With r²SCAN, we obtain for orthorhombic B2 Cr1 Mo1 (Amm2) (spin-unpolarized) an atomic volume of 9.3 Å³/atom.